Calculated properties

tetragonal Cs3Au2Br (P4/mmm, no. 123) was studied in r2SCAN, where its Vzz at the Br nucleus equals 1.33 ×10²¹ V/m², its EFG asymmetry parameter η at the Br site equals 0.00, its Br NQCC (absolute value) equals 9.93 MHz and its highest nuclear quadrupole resonance frequency of bromine equals 4.97 MHz.

Within r2SCAN, BaSc2Sn2O (P4/mmm) is found to have a Sn 5p orbital occupancy per atom of 3.4, a normalized first moment of the occupied Sn 5p projected density of states about EF of -1.51 eV, an O 2p orbital occupancy per atom of 5.0 and a normalized first moment of the occupied O 2p projected density of states about EF of -4.39 eV.

Within r2SCAN+rVV10, Rb2NpPu2S6 (C2/m) is found to have a calculated band-gap energy of 0.59 eV.

rhombohedral Ta2AuC (R-3m, no. 166) was studied in r2SCAN, where its DOS at the Fermi level (SOC included) equals 0.48 per eV per atom.

ZrV2Ni4As4 (Pm) was studied in r2SCAN, where its Zr 4d partial density of states at the Fermi level per eV per Zr atom equals 0.49, its V 3d partial density of states at the Fermi level per eV per V atom equals 0.76, its Ni 3d partial density of states at the Fermi level per eV per Ni atom equals 0.31, its As 4s partial density of states at the Fermi level per eV per As atom equals 0.013 and its As 4p partial density of states at the Fermi level per eV per As atom equals 0.15.

Within r2SCAN+U, rhombohedral Tl2Co3AcF12 (R-3, no. 148) is found to have a nearest-neighbour bond length d(Co–F) of 1.96 Å, a nearest-neighbour bond length d(Tl–F) of 2.57 Å and a nearest-neighbour bond length d(Ac–F) of 2.59 Å.

Within r2SCAN+rVV10, tetragonal Ag2ZnI4 (I-42m, no. 121) is found to have a density-of-states mass of conduction electrons of 0.26 mₑ, a CB effective density of states at 300 K of 3.3e+18 per cm³, an energy difference between the first and second conduction bands of 1.30 eV, an effective mass of holes of 1.0 mₑ, a hole density-of-states effective mass of 1.7 mₑ and an effective density of states in the valence band at 300 K of 5.4e+19 per cm³.

triclinic CaCoO3 (P-1, no. 2) was studied in r2SCAN+U, where its bulk-to-shear modulus ratio equals 1.87, its longitudinal sound velocity vL equals 5.71 km/s, its sound velocity vT (shear mode) equals 3.19 km/s, its average speed of sound equals 3.55 km/s, its characteristic Debye temperature Θ equals 471 K and its minimum lattice thermal conductivity κ_min equals 1.3 W/mK.

Y2NiRuAl4 (Amm2) was studied in r2SCAN, where its nearest-neighbour bond length d(Ni–Al) equals 2.45 Å, its nearest-neighbour bond length d(Ru–Al) equals 2.55 Å, its nearest-neighbour bond length d(Y–Ru) equals 2.80 Å and its nearest-neighbour bond length d(Y–Ni) equals 2.81 Å.

In the lab, Al2O3 (sapphire, R-3c) shows a band gap of 9.0 eV. monoclinic Al2O3 (C2/c, no. 15) was studied in r2SCAN + spin-orbit coupling, where its r2SCAN Eg w/ SOC equals 5.77 eV.

Within r2SCAN shifted to the HSE06 gap, rhombohedral Sr2HgIrO6 (R-3, no. 148) is found to have a calculated optical absorption onset relative to Eg of 0.28 eV, a direct absorption onset at α = 10 μm⁻¹ of 2.08 eV, a direct optical absorption coefficient α at λ = 589 nm of 12 per μm and an ideal solar conversion efficiency of a 0.5 micron thick PV cell without phonon-assisted absorption of 21.2 %.

tetragonal Ba2Pt4CuIn3 (P-4m2, no. 115) was studied in r2SCAN, where its Cu NQCC (absolute value) equals 3.20 MHz and its highest nuclear quadrupole resonance frequency of copper equals 1.60 MHz.